First-principles data

Compound; Symmetry; Functional; Result
Yb3Re2O10; #12; r²SCAN; "states at the Fermi level per eV per atom of its element (Yb 5d) 0.030; states at the Fermi level per eV per atom of its element (Yb 4f) 4.28; states at the Fermi level per eV per atom of its element (Re 5d) 0.21; states at the Fermi level per eV per atom of its element (O 2p) 0.069"
La2Co2Si2C; #12; r²SCAN; "states at the Fermi level per eV per atom of its element (La 5d) 0.47; states at the Fermi level per eV per atom of its element (La 4f) 0.099; states at the Fermi level per eV per atom of its element (Co 3d) 0.67; states at the Fermi level per eV per atom of its element (Si 3p) 0.28; states at the Fermi level per eV per atom of its element (C 2p) 0.22"
Zr4CuAl; #124; r²SCAN; "states at the Fermi level per eV per atom of its element (Zr 4d) 1.45; states at the Fermi level per eV per atom of its element (Cu 3d) 0.17; states at the Fermi level per eV per atom of its element (Al 3p) 0.44"
FeNi4Zn5; #123; r²SCAN; "states at the Fermi level per eV per atom of its element (Fe 3d) 0.84; states at the Fermi level per eV per atom of its element (Ni 3d) 0.34; states at the Fermi level per eV per atom of its element (Zn 3d) 0.012"
LaPd2Al8; C2/m; r²SCAN; "states at the Fermi level per eV per atom of its element (La 5d) 0.26; states at the Fermi level per eV per atom of its element (La 4f) 0.091; states at the Fermi level per eV per atom of its element (Pd 4d) 0.068; states at the Fermi level per eV per atom of its element (Al 3p) 0.14"
CaC12; #191; r²SCAN+rVV10; "states at the Fermi level per eV per atom of its element (Ca 3d) 0.60; states at the Fermi level per eV per atom of its element (C 2p) 0.12"
Zr5AgPb3; #193; r²SCAN; "states at the Fermi level per eV per atom of its element (Zr 4d) 1.26; states at the Fermi level per eV per atom of its element (Ag 4d) 0.053; states at the Fermi level per eV per atom of its element (Pb 6s) 0.015; states at the Fermi level per eV per atom of its element (Pb 6p) 0.12"
ZrTi2ZnN; #123; r²SCAN; "states at the Fermi level per eV per atom of its element (Zr 4d) 0.60; states at the Fermi level per eV per atom of its element (Ti 3d) 0.78; states at the Fermi level per eV per atom of its element (Zn 3d) 0.018; states at the Fermi level per eV per atom of its element (N 2p) 0.033"
MgZr2Rh; P4mm; r²SCAN; "states at the Fermi level per eV per atom of its element (Zr 4d) 0.49; states at the Fermi level per eV per atom of its element (Rh 4d) 0.16"
Y3Au4Al4; #71; r²SCAN; "states at the Fermi level per eV per atom of its element (Y 4d) 0.81; states at the Fermi level per eV per atom of its element (Au 5d) 0.095; states at the Fermi level per eV per atom of its element (Al 3p) 0.42"
Y2RuCuC; #123; r²SCAN; "states at the Fermi level per eV per atom of its element (Y 4d) 0.51; states at the Fermi level per eV per atom of its element (Ru 4d) 0.49; states at the Fermi level per eV per atom of its element (Cu 3d) 0.11; states at the Fermi level per eV per atom of its element (C 2p) 0.16"
Sc4HfP5; #71; r²SCAN; "states at the Fermi level per eV per atom of its element (Sc 3d) 0.22; states at the Fermi level per eV per atom of its element (Hf 5d) 0.43; states at the Fermi level per eV per atom of its element (P 3p) 0.076"
MgTi2; Cmcm; r²SCAN; states at the Fermi level per eV per atom of its element (Ti 3d) 0.55
CaPt3Si; #107; r²SCAN; "states at the Fermi level per eV per atom of its element (Ca 3d) 0.14; states at the Fermi level per eV per atom of its element (Pt 5d) 0.12; states at the Fermi level per eV per atom of its element (Si 3p) 0.28"
W2Mo; #139; r²SCAN; "states at the Fermi level per eV per atom of its element (W 5d) 0.35; states at the Fermi level per eV per atom of its element (Mo 4d) 0.40"
Pt2Bi5; C2/c; r²SCAN+rVV10; "states at the Fermi level per eV per atom of its element (Pt 5d) 0.17; states at the Fermi level per eV per atom of its element (Bi 6s) 0.036; states at the Fermi level per eV per atom of its element (Bi 6p) 0.48"